Relaxed structures from a DFT study of As on N's site next to Ca on Ga's site in GaN (P63mc)

They can include metastable forms and reference structures, such as a clean host or a free molecule. Learned potentials proposed many of the starting structures, and made any amorphous part.

A periodic cell (AsCaGa149N149, charge +2, net moment 1 μB), relaxed in DD-r2SCAN (18.4% exact exchange):
300
Lattice="15.8551 0 0 -7.9275 13.7309 0 0 0 15.4707" pbc="T T T"
Ga 3.178 1.807 0.002
Ga 6.353 1.806 0
Ga 0.037 1.908 0.002
Ga 4.764 4.445 0.019
Ga 1.588 4.552 0.008
Ga 6.253 7.223 0.007
Ga -3.16 7.313 0
Ga 0.023 7.315 0.018
Ga 9.508 7.294 0.009
Ga -1.558 10.071 -0.001
Ga -3.154 12.813 0
Ga -6.305 12.877 0
Ga 1.431 10.233 0.105
Ga 8.451 10.266 0.107
Ga 3.197 7.052 0.151
Ca 5.861 10.675 0.484
N -0.003 1.821 1.94
N 3.168 1.806 1.944
N 6.342 1.809 1.942
N 9.502 1.839 1.939
N 12.68 1.838 1.93
N -1.587 4.577 1.941
N 7.918 4.572 1.938
N 11.093 4.582 1.941
N -3.175 7.323 1.941
N 9.5 7.321 1.945
N -4.765 10.062 1.934
N -1.577 10.059 1.939
N 7.898 10.062 1.909
N -6.35 12.804 1.938
N -3.172 12.8 1.94
N 0.004 12.805 1.939
N 3.16 12.827 1.947
N 6.309 12.799 1.9
N 4.755 4.53 1.962
N 1.58 4.552 1.952
N 3.158 7.242 2.05
N 0.004 7.313 1.957
N 6.32 7.296 1.952
N 1.589 10.06 1.973
N 4.738 10.051 2.23
Ga 1.582 0.915 2.589
Ga 4.758 0.902 2.584
Ga 7.93 0.911 2.582
Ga 11.088 0.935 2.574
Ga 14.255 0.923 2.577
Ga 3.162 3.633 2.595
Ga 6.348 3.634 2.59
Ga -0.012 3.653 2.588
Ga 9.508 3.665 2.577
Ga 12.679 3.669 2.577
Ga 4.76 6.342 2.638
Ga -1.593 6.402 2.584
Ga 1.554 6.361 2.637
Ga 7.922 6.387 2.586
Ga 11.098 6.403 2.583
Ga -3.166 9.145 2.587
Ga -0.012 9.13 2.609
Ga 3.165 9.104 2.632
Ga 9.527 9.126 2.611
Ga -4.753 11.896 2.586
Ga -1.583 11.894 2.581
Ga 1.589 11.919 2.608
Ga 7.914 11.939 2.606
Ga 6.308 9.061 2.709
Ga 4.688 11.928 2.694
N 1.579 0.906 4.524
N 4.754 0.906 4.523
N 7.927 0.909 4.52
N 11.093 0.924 4.515
N 14.265 0.913 4.512
N 3.164 3.646 4.532
N 6.344 3.648 4.528
N -0.009 3.654 4.525
N 9.511 3.663 4.518
N 12.68 3.664 4.517
N -1.593 6.406 4.523
N 7.927 6.399 4.525
N 11.094 6.41 4.522
N -0.009 9.147 4.536
N -3.176 9.153 4.522
N 9.51 9.154 4.528
N -4.762 11.894 4.521
N -1.589 11.894 4.519
N 1.583 11.895 4.535
N 7.918 11.895 4.522
N 1.567 6.385 4.561
N 4.761 6.386 4.562
N 3.141 9.125 4.575
N 6.363 9.126 4.603
N 4.748 11.924 4.599
Ga -0.005 1.828 5.16
Ga 3.169 1.817 5.164
Ga 6.341 1.819 5.161
Ga 9.507 1.836 5.155
Ga 12.678 1.836 5.154
Ga 4.755 4.547 5.173
Ga -1.591 4.575 5.16
Ga 1.578 4.554 5.176
Ga 7.927 4.565 5.162
Ga 11.095 4.576 5.156
Ga -3.175 7.32 5.162
Ga -0.013 7.314 5.175
Ga 3.159 7.296 5.183
Ga 6.349 7.286 5.202
Ga 9.51 7.314 5.167
Ga -4.754 10.068 5.168
Ga -1.593 10.069 5.164
Ga 1.573 10.063 5.179
Ga 4.739 10.059 5.159
Ga 7.939 10.071 5.188
Ga -6.341 12.813 5.165
Ga -3.173 12.81 5.16
Ga -0.009 12.815 5.16
Ga 3.149 12.84 5.182
Ga 6.346 12.831 5.182
N 0.001 1.832 7.099
N 3.169 1.821 7.103
N 6.339 1.825 7.101
N 9.507 1.837 7.095
N 12.684 1.837 7.094
N -1.587 4.58 7.1
N 1.584 4.568 7.111
N 4.754 4.559 7.108
N 7.925 4.573 7.101
N 11.095 4.58 7.097
N -3.173 7.324 7.102
N -0.006 7.321 7.109
N 3.168 7.31 7.119
N 6.344 7.307 7.125
N 9.511 7.326 7.105
N -4.759 10.067 7.107
N -1.592 10.07 7.101
N 1.575 10.074 7.115
N 4.756 10.072 7.107
N 7.937 10.075 7.114
N -6.343 12.811 7.103
N -3.174 12.811 7.1
N -0.01 12.819 7.097
N 3.157 12.833 7.106
N 6.357 12.828 7.108
Ga 1.583 0.913 7.734
Ga 4.756 0.911 7.735
Ga 7.926 0.918 7.733
Ga 11.094 0.933 7.732
Ga 14.268 0.93 7.735
Ga 3.167 3.65 7.74
Ga -0.004 3.663 7.736
Ga 6.344 3.653 7.737
Ga 9.512 3.664 7.734
Ga 12.682 3.668 7.73
Ga -1.591 6.407 7.739
Ga 1.576 6.398 7.734
Ga 4.754 6.387 7.732
Ga 7.934 6.397 7.742
Ga 11.098 6.408 7.734
Ga 3.165 9.149 7.719
Ga 6.348 9.148 7.717
Ga -3.172 9.152 7.738
Ga -0.012 9.151 7.731
Ga 9.515 9.152 7.748
Ga -4.757 11.9 7.737
Ga -1.589 11.901 7.735
Ga 1.576 11.912 7.725
Ga 4.754 11.922 7.7
Ga 7.931 11.903 7.747
N 4.76 11.951 9.631
N 1.585 0.912 9.678
N 4.757 0.912 9.678
N 7.929 0.922 9.676
N 11.096 0.939 9.669
N 14.272 0.94 9.674
N 0.001 3.674 9.678
N 3.168 3.655 9.681
N 6.344 3.658 9.679
N 9.512 3.67 9.677
N 12.684 3.677 9.673
N -1.584 6.415 9.683
N 1.579 6.406 9.676
N 4.757 6.39 9.668
N 7.934 6.403 9.679
N 11.099 6.414 9.678
N 6.356 9.145 9.656
N -3.17 9.156 9.682
N -0.011 9.152 9.671
N 3.168 9.16 9.671
N 9.513 9.156 9.695
N -4.756 11.902 9.682
N -1.585 11.902 9.68
N 1.581 11.921 9.662
N 7.929 11.897 9.691
Ga 1.563 10.094 10.245
Ga 4.78 10.119 10.187
Ga 0.008 1.846 10.298
Ga 3.173 1.826 10.308
Ga 6.342 1.829 10.308
Ga 9.51 1.843 10.309
Ga 12.679 1.85 10.3
Ga -1.585 4.584 10.309
Ga 1.589 4.578 10.312
Ga 4.756 4.562 10.309
Ga 7.926 4.575 10.313
Ga 11.096 4.583 10.307
Ga -3.17 7.324 10.309
Ga 0.001 7.324 10.31
Ga 3.175 7.305 10.262
Ga 6.338 7.307 10.281
Ga 9.514 7.318 10.307
Ga -4.75 10.074 10.305
Ga -1.586 10.074 10.307
Ga 7.923 10.066 10.311
Ga -6.339 12.818 10.311
Ga -3.169 12.817 10.31
Ga -0.003 12.827 10.306
Ga 3.168 12.841 10.284
Ga 6.349 12.842 10.29
N 4.792 10.172 12.096
N 0.022 1.862 12.239
N 12.678 1.858 12.244
N 3.186 7.326 12.222
N 6.325 7.3 12.222
N 1.566 10.106 12.201
N 3.159 12.851 12.222
N 6.372 12.865 12.233
N 3.175 1.822 12.253
N 6.341 1.826 12.252
N 9.508 1.849 12.253
N -1.58 4.593 12.255
N 1.601 4.594 12.259
N 4.753 4.558 12.251
N 7.92 4.584 12.26
N 11.094 4.591 12.252
N -3.167 7.326 12.257
N 0.016 7.333 12.264
N 9.508 7.322 12.257
N -4.748 10.072 12.255
N -1.571 10.072 12.258
N 7.903 10.055 12.295
N -6.341 12.811 12.265
N -3.167 12.811 12.259
N 0.001 12.825 12.254
Ga 3.2 9.225 12.552
Ga 14.279 0.975 12.838
Ga 6.26 9.142 12.773
Ga 9.523 9.147 12.843
Ga 1.585 0.924 12.871
Ga 4.761 0.913 12.884
Ga 7.931 0.927 12.878
Ga 11.096 0.941 12.885
Ga 3.171 3.65 12.888
Ga 0.01 3.687 12.879
Ga 6.343 3.652 12.884
Ga 9.51 3.676 12.886
Ga 12.683 3.687 12.88
Ga -1.576 6.418 12.888
Ga 1.604 6.421 12.89
Ga 4.753 6.376 12.89
Ga 7.914 6.414 12.876
Ga 11.1 6.413 12.886
Ga -3.155 9.152 12.868
Ga 0.02 9.162 12.867
Ga -4.75 11.902 12.88
Ga -1.577 11.905 12.882
Ga 1.597 11.928 12.858
Ga 7.917 11.908 12.86
Ga 4.764 11.974 12.852
N 5.715 8.895 14.633
N 4.806 12.185 14.735
N 1.579 0.929 14.823
N 4.762 0.9 14.833
N 7.938 0.921 14.826
N 11.081 0.978 14.832
N 14.301 1.104 14.785
N 3.154 3.615 14.837
N 6.364 3.619 14.83
N 0.007 3.705 14.825
N 9.504 3.695 14.832
N 12.679 3.715 14.826
N 4.745 6.218 14.843
N -1.566 6.431 14.836
N 1.592 6.39 14.846
N 7.896 6.443 14.834
N 11.097 6.425 14.834
N -3.107 9.142 14.819
N 9.624 9.121 14.801
N 0.071 9.158 14.831
As 3.867 9.151 14.83
N -4.756 11.893 14.838
N -1.566 11.895 14.835
N 1.61 11.938 14.821
N 7.907 11.918 14.849
Ga 6.347 13.099 15.398
Ga 9.503 1.866 15.467
Ga 12.658 1.902 15.455
Ga -1.583 4.599 15.467
Ga 7.915 4.581 15.465
Ga 11.091 4.596 15.468
Ga -4.628 10.068 15.468
Ga -0.002 12.852 15.468
Ga 3.209 12.871 15.46

A periodic cell (AsCaGa149N149, charge +1), relaxed in DD-r2SCAN (18.4% exact exchange):
300
Lattice="15.8551 0 0 -7.9275 13.7309 0 0 0 15.4707" pbc="T T T"
Ga 9.49 1.829 0.001
Ga 7.944 4.588 0.003
Ga 1.569 4.7 0.001
Ga 4.816 4.727 0.012
Ga -3.168 7.289 0.003
Ga 9.512 7.288 0.001
Ga 3.176 7.376 0.003
Ga 6.366 7.359 0.003
Ga -4.731 9.927 0.015
Ga 7.915 10.03 0.001
Ga 4.744 10.064 0.003
Ga -3.201 12.706 0.028
Ga -0.018 12.804 0.005
Ga 6.419 1.913 0.05
Ga -6.306 12.468 0.154
Ga 3.373 2.317 0.338
N 6.326 1.831 1.945
N 9.499 1.826 1.941
N 12.684 1.82 1.938
N -1.576 4.568 1.941
N 7.923 4.57 1.943
N 11.099 4.563 1.94
N -3.171 7.305 1.947
N -0.006 7.33 1.939
N 3.175 7.339 1.948
N 6.353 7.331 1.945
N 9.514 7.306 1.944
N -1.594 10.067 1.941
N 1.58 10.075 1.942
N 4.757 10.069 1.947
N 7.933 10.062 1.947
N -0.012 12.815 1.944
N 3.165 12.815 1.938
N 6.344 12.804 1.948
N 1.598 4.598 1.957
N 4.763 4.606 1.958
N -4.751 10.036 1.958
N -6.334 12.761 2.038
N -3.183 12.813 1.958
N 0.028 1.817 2.114
N 3.225 1.912 2.138
Ga 1.592 0.905 2.64
Ga 4.78 0.893 2.646
Ga 7.936 0.904 2.59
Ga 11.101 0.913 2.574
Ga 14.279 0.913 2.598
Ga 0.009 3.655 2.602
Ga 6.339 3.682 2.601
Ga 9.516 3.657 2.58
Ga 12.694 3.65 2.57
Ga -1.58 6.395 2.578
Ga 1.581 6.435 2.584
Ga 4.763 6.446 2.593
Ga 7.929 6.405 2.585
Ga 11.101 6.391 2.58
Ga -3.162 9.126 2.59
Ga 9.51 9.133 2.588
Ga -0.002 9.156 2.577
Ga 3.167 9.168 2.584
Ga 6.34 9.158 2.585
Ga -4.737 11.852 2.636
Ga -1.583 11.887 2.588
Ga 1.584 11.901 2.578
Ga 4.75 11.902 2.579
Ga 7.899 11.879 2.626
Ga 3.172 3.77 2.709
N 7.924 0.915 4.523
N 11.093 0.915 4.518
N 14.258 0.906 4.548
N 6.341 3.662 4.531
N 9.511 3.658 4.52
N 12.686 3.657 4.518
N -1.583 6.406 4.522
N 1.587 6.423 4.526
N 4.76 6.421 4.53
N 7.926 6.404 4.525
N 11.098 6.4 4.521
N -3.166 9.143 4.528
N 9.511 9.143 4.527
N -0.001 9.158 4.519
N 3.168 9.161 4.525
N 6.341 9.155 4.524
N -1.583 11.895 4.525
N 1.581 11.903 4.519
N 4.75 11.899 4.521
N 1.613 0.9 4.574
N 4.772 0.906 4.565
N 0.007 3.678 4.552
N 3.175 3.694 4.609
N -4.744 11.88 4.559
N 7.921 11.892 4.555
Ga 0 1.831 5.143
Ga 3.181 1.836 5.185
Ga 6.355 1.835 5.176
Ga 9.515 1.83 5.157
Ga 12.679 1.829 5.158
Ga -1.589 4.577 5.159
Ga 1.567 4.606 5.189
Ga 4.778 4.603 5.187
Ga 7.935 4.577 5.163
Ga 11.102 4.57 5.152
Ga -3.169 7.311 5.157
Ga -0.005 7.329 5.156
Ga 3.17 7.335 5.163
Ga 6.348 7.33 5.164
Ga 9.515 7.312 5.16
Ga -4.753 10.042 5.168
Ga -1.584 10.062 5.161
Ga 1.582 10.073 5.157
Ga 4.754 10.072 5.158
Ga 7.927 10.057 5.165
Ga -6.338 12.801 5.178
Ga -3.16 12.8 5.179
Ga 0 12.813 5.161
Ga 3.167 12.816 5.154
Ga 6.329 12.813 5.169
N -0.002 1.832 7.1
N 3.178 1.837 7.126
N 6.351 1.837 7.109
N 9.51 1.829 7.099
N 12.676 1.83 7.101
N -1.591 4.578 7.102
N 1.577 4.595 7.117
N 4.775 4.593 7.114
N 7.93 4.576 7.103
N 11.095 4.573 7.095
N -3.173 7.316 7.098
N -0.003 7.329 7.098
N 3.172 7.329 7.103
N 6.346 7.326 7.104
N 9.514 7.315 7.101
N -4.756 10.051 7.103
N -1.587 10.067 7.102
N 1.582 10.072 7.1
N 4.756 10.069 7.099
N 7.929 10.056 7.1
N -6.34 12.806 7.118
N -3.164 12.806 7.108
N -0.002 12.816 7.102
N 3.165 12.815 7.096
N 6.333 12.811 7.105
Ga 1.578 0.915 7.724
Ga 4.772 0.907 7.719
Ga 7.932 0.913 7.739
Ga 11.094 0.912 7.73
Ga 14.263 0.914 7.721
Ga -0.006 3.665 7.726
Ga 3.175 3.69 7.707
Ga 6.35 3.666 7.744
Ga 9.515 3.659 7.734
Ga 12.679 3.661 7.727
Ga -1.585 6.408 7.73
Ga 1.582 6.425 7.739
Ga 4.759 6.424 7.741
Ga 7.929 6.406 7.736
Ga 11.099 6.4 7.732
Ga -3.168 9.142 7.734
Ga 9.511 9.142 7.735
Ga -0.001 9.155 7.736
Ga 3.169 9.16 7.733
Ga 6.34 9.155 7.736
Ga -4.749 11.88 7.718
Ga -1.579 11.892 7.739
Ga 1.584 11.9 7.735
Ga 4.747 11.898 7.732
Ga 7.915 11.886 7.714
N 3.18 3.706 9.636
N 7.91 11.879 9.647
N 1.581 0.915 9.689
N 4.778 0.901 9.656
N 7.926 0.913 9.684
N 11.087 0.911 9.672
N 14.257 0.91 9.669
N -0.001 3.672 9.673
N 6.342 3.662 9.687
N 9.511 3.658 9.679
N 12.679 3.662 9.667
N -1.584 6.411 9.671
N 1.583 6.426 9.677
N 4.758 6.424 9.68
N 7.926 6.404 9.679
N 11.097 6.401 9.675
N -3.167 9.143 9.676
N 9.509 9.143 9.677
N -0.002 9.157 9.679
N 3.167 9.162 9.675
N 6.338 9.155 9.677
N -4.743 11.873 9.653
N -1.585 11.894 9.682
N 1.58 11.902 9.679
N 4.745 11.899 9.672
Ga 3.207 1.875 10.184
Ga -6.345 12.762 10.223
Ga -0.035 1.848 10.277
Ga 6.347 1.832 10.301
Ga 9.511 1.829 10.311
Ga 12.668 1.833 10.294
Ga -1.596 4.583 10.297
Ga 1.59 4.595 10.289
Ga 4.762 4.598 10.302
Ga 7.931 4.577 10.312
Ga 11.098 4.572 10.311
Ga -3.172 7.313 10.308
Ga -0.005 7.328 10.312
Ga 3.169 7.336 10.31
Ga 6.347 7.33 10.309
Ga 9.515 7.314 10.31
Ga -4.755 10.045 10.301
Ga -1.588 10.062 10.311
Ga 1.582 10.072 10.31
Ga 4.753 10.071 10.308
Ga 7.925 10.059 10.308
Ga -3.176 12.8 10.29
Ga -0.003 12.811 10.311
Ga 3.166 12.815 10.311
Ga 6.336 12.803 10.29
N 3.228 1.913 12.101
N 12.657 1.834 12.227
N -1.6 4.583 12.23
N 1.606 4.604 12.228
N -3.175 7.309 12.249
N -4.757 10.035 12.244
N -6.341 12.754 12.154
N -3.194 12.805 12.247
N 6.343 12.787 12.226
N -0.023 1.844 12.263
N 6.33 1.834 12.267
N 9.495 1.827 12.257
N 4.77 4.608 12.25
N 7.925 4.573 12.26
N 11.094 4.567 12.255
N -0.006 7.329 12.255
N 3.173 7.341 12.251
N 6.353 7.333 12.251
N 9.513 7.308 12.255
N -1.595 10.069 12.257
N 1.578 10.076 12.255
N 4.754 10.069 12.25
N 7.933 10.062 12.255
N -0.015 12.815 12.259
N 3.165 12.815 12.256
Ga 1.626 0.918 12.469
Ga 4.73 0.92 12.778
Ga 7.916 0.911 12.876
Ga 11.086 0.914 12.887
Ga 14.209 0.879 12.863
Ga 0.006 3.727 12.87
Ga 3.183 3.701 12.857
Ga 6.336 3.676 12.873
Ga 9.512 3.657 12.887
Ga 12.686 3.655 12.884
Ga -1.588 6.405 12.89
Ga 1.588 6.433 12.886
Ga 4.762 6.442 12.878
Ga 7.926 6.407 12.884
Ga 11.1 6.395 12.888
Ga -3.169 9.13 12.885
Ga 9.509 9.133 12.886
Ga -0.004 9.158 12.888
Ga 3.167 9.168 12.888
Ga 6.34 9.162 12.882
Ga -4.769 11.85 12.871
Ga -1.598 11.895 12.883
Ga 1.579 11.902 12.889
Ga 4.751 11.895 12.888
Ga 7.929 11.895 12.867
As 2.408 0.687 14.662
N 14.068 0.787 14.748
N 4.402 0.812 14.76
N 7.857 0.911 14.831
N 11.032 0.911 14.83
N 12.69 3.649 14.83
N 6.319 3.676 14.836
N 9.501 3.653 14.835
N 0.029 3.887 14.759
N 3.231 3.873 14.823
N -1.593 6.427 14.831
N 7.918 6.398 14.832
N 11.095 6.386 14.835
N 1.602 6.5 14.829
N 4.781 6.499 14.825
N -3.145 9.099 14.828
N 9.5 9.111 14.837
N -0.006 9.174 14.831
N 3.162 9.183 14.831
N 6.337 9.167 14.828
N -4.713 11.707 14.835
N -1.602 11.9 14.834
N 1.562 11.912 14.833
N 4.724 11.864 14.831
N 7.922 11.876 14.834
Ca 0.081 1.774 15.353
Ga 12.647 1.804 15.456
Ga -1.577 4.598 15.459
Ga 11.106 4.557 15.466
Ga -0.013 7.346 15.461
Ga -1.591 10.053 15.467
Ga 1.577 10.082 15.468
Ga 3.159 12.813 15.462
Ga 6.293 12.784 15.469

A periodic cell (AsCaGa149N149, net moment 1 μB), relaxed in DD-r2SCAN (18.4% exact exchange):
300
Lattice="15.8551 0 0 -7.9275 13.7309 0 0 0 15.4707" pbc="T T T"
Ga 0.005 1.828 -0.001
Ga 3.164 1.828 -0.001
Ga -6.343 12.822 -0.001
N 0.005 1.827 1.944
N 3.164 1.827 1.944
N 9.512 1.847 1.945
N 6.313 1.857 1.943
N 12.712 1.857 1.943
N -1.595 4.539 1.943
N 4.765 4.539 1.943
N 1.585 4.57 1.946
N 7.926 4.577 1.943
N 11.099 4.577 1.943
N -0.06 7.222 1.945
N 3.229 7.222 1.945
N -3.186 7.315 1.945
N 6.356 7.315 1.945
N 9.512 7.324 1.943
N -4.794 10.081 1.943
N -1.703 10.069 1.945
N 4.873 10.069 1.945
N 7.964 10.081 1.943
N -6.343 12.823 1.944
N -3.178 12.819 1.946
N 6.348 12.819 1.946
N -0.059 12.917 1.945
N 3.228 12.917 1.945
As 1.585 10.069 2.006
Ga 1.585 0.915 2.579
Ga 4.748 0.918 2.577
Ga 14.277 0.918 2.577
Ga 7.892 0.992 2.585
Ga 11.132 0.992 2.585
Ga 0.001 3.653 2.577
Ga 3.168 3.653 2.577
Ga 6.345 3.664 2.586
Ga 9.512 3.674 2.576
Ga 12.68 3.664 2.586
Ga -1.635 6.34 2.585
Ga 4.805 6.34 2.585
Ga 1.585 6.4 2.58
Ga 7.938 6.402 2.576
Ga 11.087 6.402 2.576
Ga -0.301 8.981 2.643
Ga 3.471 8.981 2.643
Ga -3.255 9.146 2.585
Ga 6.425 9.146 2.585
Ga 9.512 9.15 2.586
Ga -4.763 11.906 2.577
Ga -1.593 11.904 2.58
Ga 4.763 11.904 2.58
Ga 7.933 11.906 2.577
Ga 1.585 12.247 2.643
N 1.585 0.915 4.524
N 4.755 0.918 4.523
N 7.922 0.931 4.531
N 11.102 0.931 4.531
N 14.27 0.918 4.523
N -0.002 3.66 4.523
N 3.172 3.66 4.523
N 6.345 3.664 4.529
N 9.512 3.667 4.522
N 12.68 3.664 4.529
N -1.597 6.396 4.531
N 1.585 6.408 4.529
N 4.767 6.396 4.531
N 7.931 6.405 4.522
N 11.094 6.405 4.522
N -3.187 9.15 4.531
N 6.357 9.15 4.531
N 9.512 9.15 4.529
N -4.76 11.9 4.523
N -1.586 11.9 4.529
N 4.755 11.9 4.529
N 7.929 11.9 4.523
N -0.044 9.129 4.564
N 3.214 9.129 4.564
N 1.585 11.951 4.564
Ga 1.585 10.069 5.121
Ga 0.001 1.83 5.158
Ga 3.168 1.83 5.158
Ga 6.334 1.837 5.164
Ga 9.512 1.841 5.161
Ga 12.691 1.837 5.164
Ga -1.588 4.567 5.164
Ga 1.585 4.569 5.154
Ga 4.758 4.567 5.164
Ga 7.929 4.578 5.161
Ga 11.096 4.578 5.161
Ga -3.18 7.318 5.161
Ga -0.008 7.295 5.183
Ga 3.178 7.295 5.183
Ga 6.35 7.318 5.161
Ga 9.512 7.321 5.161
Ga -4.767 10.073 5.164
Ga -1.615 10.077 5.183
Ga 4.784 10.077 5.183
Ga 7.936 10.073 5.164
Ga -6.343 12.818 5.158
Ga -3.178 12.819 5.154
Ga -0.022 12.836 5.183
Ga 3.191 12.836 5.183
Ga 6.348 12.819 5.154
N 0 1.83 7.101
N 3.169 1.83 7.101
N 6.337 1.832 7.104
N 9.512 1.835 7.101
N 12.687 1.832 7.104
N -1.585 4.573 7.104
N 1.585 4.571 7.096
N 4.755 4.573 7.104
N 7.927 4.577 7.103
N 11.097 4.577 7.103
N -3.176 7.321 7.101
N -0.002 7.318 7.119
N 3.172 7.318 7.119
N 6.345 7.321 7.101
N 9.512 7.323 7.103
N -4.76 10.072 7.104
N -1.591 10.07 7.119
N 1.585 10.069 7.077
N 4.761 10.07 7.119
N 7.93 10.072 7.104
N -6.343 12.817 7.101
N -3.177 12.818 7.096
N -0.004 12.819 7.119
N 3.174 12.819 7.119
N 6.346 12.818 7.096
Ga 1.585 0.915 7.736
Ga 4.753 0.916 7.736
Ga 7.926 0.926 7.737
Ga 11.098 0.926 7.737
Ga 14.272 0.916 7.736
Ga 0 3.659 7.736
Ga 3.169 3.659 7.736
Ga 6.342 3.662 7.738
Ga 9.512 3.664 7.739
Ga 12.682 3.662 7.738
Ga -1.595 6.402 7.737
Ga 1.585 6.396 7.736
Ga 4.764 6.402 7.737
Ga 7.929 6.406 7.739
Ga 11.095 6.406 7.739
Ga -3.181 9.149 7.737
Ga 6.35 9.149 7.737
Ga 0.005 9.157 7.739
Ga 3.165 9.157 7.739
Ga 9.512 9.153 7.738
Ga -4.759 11.903 7.736
Ga -1.597 11.906 7.736
Ga 1.585 11.894 7.739
Ga 4.766 11.906 7.736
Ga 7.929 11.903 7.736
N 1.585 0.915 9.679
N 4.754 0.916 9.678
N 7.927 0.926 9.672
N 11.098 0.926 9.672
N 14.271 0.916 9.678
N 0 3.66 9.678
N 3.17 3.66 9.678
N 6.343 3.663 9.677
N 9.512 3.664 9.68
N 12.682 3.663 9.677
N -1.595 6.402 9.672
N 1.585 6.396 9.668
N 4.765 6.402 9.672
N 7.929 6.407 9.68
N 11.096 6.407 9.68
N -3.181 9.149 9.672
N 6.351 9.149 9.672
N 0.006 9.158 9.693
N 3.164 9.158 9.693
N 9.512 9.152 9.677
N -4.759 11.902 9.678
N -1.597 11.906 9.668
N 1.585 11.892 9.693
N 4.766 11.906 9.668
N 7.928 11.902 9.678
Ga 0 1.83 10.314
Ga 3.17 1.83 10.314
Ga 6.338 1.834 10.311
Ga 9.512 1.834 10.315
Ga 12.687 1.834 10.311
Ga -1.587 4.573 10.311
Ga 1.585 4.571 10.317
Ga 4.756 4.573 10.311
Ga 7.927 4.577 10.314
Ga 11.098 4.577 10.314
Ga -3.175 7.322 10.315
Ga -0.003 7.306 10.289
Ga 3.172 7.306 10.289
Ga 6.344 7.322 10.315
Ga 9.512 7.323 10.314
Ga -4.761 10.071 10.311
Ga -1.602 10.076 10.289
Ga 4.772 10.076 10.289
Ga 7.931 10.071 10.311
Ga -6.343 12.817 10.314
Ga -3.177 12.819 10.317
Ga -0.014 12.826 10.289
Ga 3.184 12.826 10.289
Ga 6.347 12.819 10.317
Ga 1.585 10.069 10.368
N 6.331 1.838 12.249
N 12.693 1.838 12.249
N -1.587 4.565 12.249
N 4.757 4.565 12.249
N -0.009 7.277 12.218
N 3.179 7.277 12.218
N -4.768 10.075 12.249
N -1.63 10.085 12.218
N 4.8 10.085 12.218
N 7.938 10.075 12.249
N -0.037 12.846 12.218
N 3.206 12.846 12.218
N 0.001 1.83 12.256
N 3.168 1.83 12.256
N 9.512 1.833 12.256
N 1.585 4.57 12.259
N 7.927 4.577 12.255
N 11.098 4.577 12.255
N -3.174 7.322 12.256
N 6.343 7.322 12.256
N 9.512 7.323 12.255
N -6.343 12.818 12.256
N -3.178 12.819 12.259
N 6.348 12.819 12.259
N 1.585 10.069 12.366
Ga -0.115 9.088 12.835
Ga 3.285 9.088 12.835
Ga 1.585 12.033 12.835
Ga 1.585 0.915 12.89
Ga 4.753 0.918 12.892
Ga 7.915 0.936 12.893
Ga 11.11 0.936 12.893
Ga 14.272 0.918 12.892
Ga -0.001 3.658 12.892
Ga 3.171 3.658 12.892
Ga 6.342 3.662 12.888
Ga 9.512 3.665 12.892
Ga 12.683 3.662 12.888
Ga -1.598 6.387 12.893
Ga 1.585 6.402 12.888
Ga 4.768 6.387 12.893
Ga 7.929 6.406 12.892
Ga 11.095 6.406 12.892
Ga -3.196 9.154 12.893
Ga 6.365 9.154 12.893
Ga 9.512 9.154 12.888
Ga -4.761 11.901 12.892
Ga -1.591 11.903 12.888
Ga 4.761 11.903 12.888
Ga 7.93 11.901 12.892
N -0.299 8.982 14.729
N 3.468 8.982 14.729
N 1.585 12.245 14.729
N 1.585 0.915 14.833
N 4.749 0.917 14.837
N 14.276 0.917 14.837
N 7.894 0.986 14.83
N 11.131 0.986 14.83
N 0.002 3.655 14.837
N 3.168 3.655 14.837
N 6.346 3.664 14.828
N 9.512 3.673 14.834
N 12.679 3.664 14.828
N -1.63 6.344 14.83
N 4.8 6.344 14.83
N 1.585 6.412 14.84
N 7.936 6.402 14.834
N 11.088 6.402 14.834
N -3.249 9.148 14.83
N 6.419 9.148 14.83
N 9.512 9.149 14.828
N -4.762 11.905 14.837
N -1.583 11.898 14.84
N 4.752 11.898 14.84
N 7.931 11.905 14.837
Ca 1.585 10.069 14.856
Ga 9.512 1.842 15.459
Ga 6.321 1.854 15.469
Ga 12.703 1.854 15.469
Ga -1.596 4.548 15.469
Ga 4.766 4.548 15.469
Ga 1.585 4.575 15.469
Ga 7.927 4.577 15.465
Ga 11.098 4.577 15.465
Ga -3.182 7.317 15.459
Ga -0.057 7.272 15.459
Ga 3.226 7.272 15.459
Ga 6.351 7.317 15.459
Ga 9.512 7.323 15.465
Ga -1.658 10.046 15.459
Ga 4.828 10.046 15.459
Ga -4.787 10.075 15.469
Ga 7.957 10.075 15.469
Ga -3.173 12.816 15.469
Ga 6.343 12.816 15.469
Ga -0.017 12.89 15.459
Ga 3.186 12.89 15.459
